Crystal, Symmetry, System, Method, Remark, Result, expt.
orthorhombic LaAl, Cmcm, cell parameters taken from LaGa, DFT (PBEsol), -, "density of states within about 0.2 eV of the Fermi energy 1.025 states/eV per atom; mean Fermi velocity ⟨vF⟩ 2.504 10⁵ m/s; free-carrier plasma energy averaged over all directions 2.901 eV; bulk resistivity × MFP, directional mean 20.27 10⁻¹⁶ Ω m²", -
Ta2ZrC3, I4/mmm, on the lattice of Hf2ZrC3, DFT (PBEsol), -, density of states within about 0.2 eV of the Fermi energy 0.323 states/eV per atom, -
tetragonal HfTaNb2C4, P4/mmm, -, DFT (r2SCAN), -, density of states within about 0.2 eV of the Fermi energy 0.298 states/eV per atom; modulus of rigidity (Hill average) 215.2 GPa; Hill-averaged Young's modulus 521.8 GPa; second-order elastic constant C11 652.4 GPa; second-order elastic constant C12 128.5 GPa; second-order elastic constant C13 128.1 GPa, -
B2 PdMg, -, -, SCAN, -, density of states within about 0.2 eV of the Fermi energy 0.435 states/eV per atom; mean Fermi velocity ⟨vF⟩ 8.009 10⁵ m/s, -
CaSn2Sb2, P-3m1, -, DFT (r2SCAN), -, density of states within about 0.2 eV of the Fermi energy 0.511 states/eV per atom, -
tetragonal NbZrN2, P4/nmm, -, r2SCAN+rVV10, -, density of states within about 0.2 eV of the Fermi energy 0.356 states/eV per atom, -
cubic Li2RhAl, F-43m, -, LDA (VWN), -, density of states within about 0.2 eV of the Fermi energy 0.329 states/eV per atom; mean Fermi velocity ⟨vF⟩ 7.790 10⁵ m/s, -
hexagonal MoP, -, external pressure of 2 GPa, DFT (r2SCAN), -, "density of states within about 0.2 eV of the Fermi energy 0.366 states/eV per atom; mean Fermi velocity ⟨vF⟩ 6.489 10⁵ m/s; free-carrier plasma energy averaged over all directions 5.551 eV; free-carrier plasma energy in the ab plane 5.228 eV; c-axis unscreened plasma energy 6.145 eV; bulk resistivity × MFP, directional mean 11.41 10⁻¹⁶ Ω m²", -
AlB2-type VB2, P6/mmm, +2.25% [0001]/[11-20] shear strain, DFT (PBE), -, "density of states within about 0.2 eV of the Fermi energy 0.394 states/eV per atom; mean Fermi velocity ⟨vF⟩ 4.988 10⁵ m/s; free-carrier plasma energy averaged over all directions 6.125 eV; bulk resistivity × MFP, directional mean 7.159 10⁻¹⁶ Ω m²", -
hexagonal TaNbN2, P-6m2, -, AM05, doubtful, density of states within about 0.2 eV of the Fermi energy 0.078 states/eV per atom, -
hexagonal TiSe, P-6m2, -, DFT (PBE), doubtful, density of states within about 0.2 eV of the Fermi energy 0.236 states/eV per atom, -
cubic Ta3AlC, Pm-3m, -, rev-vdW-DF2, -, density of states within about 0.2 eV of the Fermi energy 1.362 states/eV per atom; modulus of rigidity (Hill average) 7.09 GPa; Hill-averaged Young's modulus 21.04 GPa; second-order elastic constant C11 227.8 GPa; second-order elastic constant C12 206.1 GPa; second-order elastic constant C44 5.29 GPa, -
hexagonal NbP, P-6m2, -, DFT (PBEsol), -, density of states within about 0.2 eV of the Fermi energy 0.288 states/eV per atom; mean Fermi velocity ⟨vF⟩ 3.077 10⁵ m/s; modulus of rigidity (Hill average) 120.5 GPa; Hill-averaged Young's modulus 301.0 GPa; second-order elastic constant C11 280.0 GPa; second-order elastic constant C12 120.3 GPa, -
VTaN2, Imm2, on the lattice of VWN2, DFT (PBE), doubtful, density of states within about 0.2 eV of the Fermi energy 0.088 states/eV per atom, -
D022 NbPd3, I4/mmm, +1.2% shear strain between [001] and [110], DFT (r2SCAN), -, density of states within about 0.2 eV of the Fermi energy 0.451 states/eV per atom; mean Fermi velocity ⟨vF⟩ 4.763 10⁵ m/s; strain energy 0.776 meV atom⁻¹; τ_shear 1.359 GPa, -
C15 HfW2, Fd-3m, +1% [111] uniaxial strain, DFT (PBEsol), -, "density of states within about 0.2 eV of the Fermi energy 0.431 states/eV per atom; free-carrier plasma energy averaged over all directions 4.714 eV; free-carrier plasma energy in the ab plane 4.732 eV; c-axis unscreened plasma energy 4.678 eV; bulk resistivity × MFP, directional mean 14.68 10⁻¹⁶ Ω m²; (ρλ)_ab 14.59 10⁻¹⁶ Ω m²", -
nickeline (NiAs), -, external pressure of 4 GPa, WC, -, density of states within about 0.2 eV of the Fermi energy 0.533 states/eV per atom; mean Fermi velocity ⟨vF⟩ 5.936 10⁵ m/s, -
tetragonal CuAl2, P4/mmm, -, DFT (r2SCAN), -, "density of states within about 0.2 eV of the Fermi energy 0.264 states/eV per atom; free-carrier plasma energy averaged over all directions 8.035 eV; free-carrier plasma energy in the ab plane 7.559 eV; c-axis unscreened plasma energy 8.912 eV; bulk resistivity × MFP, directional mean 9.701 10⁻¹⁶ Ω m²; (ρλ)_ab 10.73 10⁻¹⁶ Ω m²", -
TiTaGe2, Pmmm, -, DFT (PBEsol), -, "density of states within about 0.2 eV of the Fermi energy 0.705 states/eV per atom; mean Fermi velocity ⟨vF⟩ 3.948 10⁵ m/s; free-carrier plasma energy averaged over all directions 5.554 eV; bulk resistivity × MFP, directional mean 9.275 10⁻¹⁶ Ω m²", -
tetragonal Sc2GaC2, I4/mmm, -, AM05, -, density of states within about 0.2 eV of the Fermi energy 0.413 states/eV per atom, -
hcp Sr, P63/mmc, -, DFT (PBEsol), -, density of states within about 0.2 eV of the Fermi energy 1.369 states/eV per atom; mean Fermi velocity ⟨vF⟩ 2.466 10⁵ m/s; modulus of rigidity (Hill average) 6.59 GPa; Hill-averaged Young's modulus 16.71 GPa; second-order elastic constant C11 21.28 GPa; second-order elastic constant C12 10.79 GPa, "Sr (Fm-3m): shear modulus 6.03 GPa; Sr (fcc, Fm-3m): Young's modulus 16 GPa"
L12 ScAl3, Pm-3m, external pressure of 5 GPa, DFT (r2SCAN), -, "density of states within about 0.2 eV of the Fermi energy 0.273 states/eV per atom; mean Fermi velocity ⟨vF⟩ 8.475 10⁵ m/s; free-carrier plasma energy averaged over all directions 6.036 eV; bulk resistivity × MFP, directional mean 12.87 10⁻¹⁶ Ω m²", -
anti-NiAs-type NbN, -, "biaxial ε∥ = +1.2%, (0001) plane", revPBE, -, density of states within about 0.2 eV of the Fermi energy 0.213 states/eV per atom; mean Fermi velocity ⟨vF⟩ 4.802 10⁵ m/s, -
trigonal Pt2Ga3, P-3m1, -, DFT (r2SCAN), -, "density of states within about 0.2 eV of the Fermi energy 0.228 states/eV per atom; free-carrier plasma energy averaged over all directions 5.451 eV; free-carrier plasma energy in the ab plane 6.013 eV; c-axis unscreened plasma energy 4.101 eV; bulk resistivity × MFP, directional mean 15.26 10⁻¹⁶ Ω m²; (ρλ)_ab 12.72 10⁻¹⁶ Ω m²", -
trigonal TiWSi, P3m1, -, DFT (r2SCAN), -, "density of states within about 0.2 eV of the Fermi energy 0.468 states/eV per atom; mean Fermi velocity ⟨vF⟩ 2.345 10⁵ m/s; free-carrier plasma energy averaged over all directions 2.344 eV; free-carrier plasma energy in the ab plane 2.370 eV; c-axis unscreened plasma energy 2.290 eV; bulk resistivity × MFP, directional mean 31.25 10⁻¹⁶ Ω m²", -
cubic VWSi, F-43m, -, DFT (r2SCAN), -, density of states within about 0.2 eV of the Fermi energy 0.607 states/eV per atom; mean Fermi velocity ⟨vF⟩ 3.962 10⁵ m/s; spin polarisation of the electronic states near the Fermi level -19.04 %; maximum atom-resolved spin moment 1.522 Bohr magnetons, -
rhombohedral AlAg, R-3m, -, DFT (LDA), -, density of states within about 0.2 eV of the Fermi energy 0.330 states/eV per atom; mean Fermi velocity ⟨vF⟩ 9.734 10⁵ m/s, -
tetragonal TaNbC2, P4/mmm, -, DFT (PBEsol), -, density of states within about 0.2 eV of the Fermi energy 0.332 states/eV per atom; mean Fermi velocity ⟨vF⟩ 8.660 10⁵ m/s; modulus of rigidity (Hill average) 209.2 GPa; Hill-averaged Young's modulus 519.0 GPa; second-order elastic constant C11 593.7 GPa; second-order elastic constant C12 253.0 GPa, -
CsCl-type ScPt, -, -, DFT (LDA), -, density of states within about 0.2 eV of the Fermi energy 0.600 states/eV per atom; mean Fermi velocity ⟨vF⟩ 7.552 10⁵ m/s, -
L10 AuCu, P4/mmm, -, DFT (PBEsol), -, "density of states within about 0.2 eV of the Fermi energy 0.308 states/eV per atom; mean Fermi velocity ⟨vF⟩ 10.67 10⁵ m/s; free-carrier plasma energy averaged over all directions 8.259 eV; free-carrier plasma energy in the ab plane 8.211 eV; c-axis unscreened plasma energy 8.353 eV; bulk resistivity × MFP, directional mean 8.230 10⁻¹⁶ Ω m²", -
rutile OsO2, -, -, DFT (PBE), doubtful, density of states within about 0.2 eV of the Fermi energy 0.491 states/eV per atom, -
cubic AgSn2, Fm-3m, -, PW91, doubtful, density of states within about 0.2 eV of the Fermi energy 0.572 states/eV per atom; mean Fermi velocity ⟨vF⟩ 9.923 10⁵ m/s, -